DFT results

crystal	symmetry	method	result
Ge4SiS6	Cc	r2SCAN+rVV10	hole density of states mass 2.3 m_e; effective density of valence states at 300 K 8.8e+19 per cm³; distance to the next valence band 0.13 eV
triclinic AgSeO3	P-1, triclinic	r2SCAN+rVV10	hole density of states mass 6.6 m_e; effective density of valence states at 300 K 4.2e+20 per cm³; distance to the next valence band of its spin 0.37 eV
monoclinic VPS4	C2/m, monoclinic	r2SCAN+rVV10	hole density of states mass 0.60 m_e; effective density of valence states at 300 K 1.2e+19 per cm³; distance to the next valence band of its spin 0.36 eV
monoclinic C14H12F2MnO6	P2_1/c, monoclinic	r2SCAN+rVV10	hole density of states mass 11 m_e; effective density of valence states at 300 K 8.9e+20 per cm³; distance to the next valence band of its spin 0.08 eV
monoclinic AgCrP2S6	P2/c, monoclinic	r2SCAN+rVV10	hole density of states mass 2.6 m_e; effective density of valence states at 300 K 1e+20 per cm³; distance to the next valence band of its spin 0.00 eV
P11H3	Cm	r2SCAN+rVV10	hole density of states mass 1.7 m_e; effective density of valence states at 300 K 5.5e+19 per cm³; distance to the next valence band 0.48 eV
monoclinic Np(HPO3)2	C2/m, monoclinic	r2SCAN+rVV10	hole density of states mass 13 m_e; effective density of valence states at 300 K 1.2e+21 per cm³; distance to the next valence band of its spin 0.08 eV
monoclinic CaCd2Br6	C2/m, monoclinic	r2SCAN+rVV10	hole density of states mass 6.7 m_e; effective density of valence states at 300 K 4.4e+20 per cm³; distance to the next valence band 0.00 eV
orthorhombic Pd2Te3	Cmcm, orthorhombic	r2SCAN+rVV10	hole density of states mass 1.6 m_e; effective density of valence states at 300 K 5e+19 per cm³; distance to the next valence band 0.00 eV
SrSb2F10	Cc	r2SCAN+rVV10	hole density of states mass 15 m_e; effective density of valence states at 300 K 1.4e+21 per cm³; distance to the next valence band 0.00 eV
monoclinic NiMnCl4	P2/m, monoclinic	r2SCAN+U+rVV10	hole density of states mass 4.8 m_e; effective density of valence states at 300 K 2.6e+20 per cm³; distance to the next valence band of its spin 0.00 eV
monoclinic TaTcS4	Pm, monoclinic	r2SCAN+rVV10	hole density of states mass 1.0 m_e; effective density of valence states at 300 K 2.6e+19 per cm³; distance to the next valence band 1.29 eV